According to SevenNet-0 (machine-learned potential), a neutral I vacancy in Tl2SeI4 [I4/mmm] (28-atom cell, from the pure elements) has a defect formation energy of 0.6 eV. At the mBEEF level, a neutral Zn vacancy in Cd2HgZnSe4 [P-4m2] (32-atom cell, from the pure elements) shows a defect formation energy of 3.5 eV. At the DFT (LDA) level, a neutral P-on-Ge antisite in CaRh2GeP [I4mm] (25-atom cell, from the pure elements) (remark: doubtful: it includes the strain energy of another functional's geometry) shows a defect formation energy of -0.2 eV. According to BLYP, a neutral Se vacancy (site 3 of 3) in Ge6TeSe5 [Cm] (36-atom cell, from the pure elements) (remark: doubtful: it includes the strain energy of another functional's geometry) has a defect formation energy of 1.9 eV. According to DFT (r2SCAN), neutral H at an interstitial site in Sn$_3$AuPt$_4$La$_2$ [P$\bar{4}$m2] (30-atom cell, μ$_i$ = μ$_i$(pure element)) (remark: doubtful: it includes the strain energy of another functional's geometry) has a defect formation energy of 0.1 eV. At the hybrid DFT (HSE06) level, a neutral As-on-Se antisite defect in BiLa$_4$As$_2$Se [P2/m] (32-atom cell, μ$_i$ = μ$_i$(pure element)) (remark: doubtful: it includes the strain energy of another functional's geometry) shows a defect formation energy of 0.9 eV. According to r2SCAN+D3(BJ)-ATM, a neutral La-on-K antisite (site 2 of 2) in RbK2LaI6 [R3] (30-atom cell, from the pure elements) has a defect formation energy of 1.6 eV. According to PET-OMat-S (machine-learned potential), a neutral Ga-on-In antisite (site 3 of 3) in In3Ga5Sb8 [Pmm2] (32-atom cell, from the pure elements) has a defect formation energy of -0.1 eV. According to rev-vdW-DF2, a neutral Al vacancy in YTaAl [P4/nmm] (24-atom cell, from the pure elements) has a defect formation energy of 2.5 eV. According to PET-MAD-S 1.6 (machine-learned potential), a neutral missing S atom (site 4 of 4) in AgS$_2$ [Cc] (S-rich environment, 36 atoms per supercell) has a defect formation energy of 0.6 eV. According to vdW-DF, a neutral Pd-on-In antisite defect in InPd$_6$Mn [P4/mmm] (32-atom cell, μ$_i$ = μ$_i$(pure element)) (remark: doubtful: it includes the strain energy of another functional's geometry) has a defect formation energy of 1.0 eV. According to DFT (r2SCAN), a neutral missing Pu atom in PuO [R$\bar{3}$m] (Pu-rich environment, 28 atoms per supercell) (remark: doubtful) has a defect formation energy of 2.8 eV.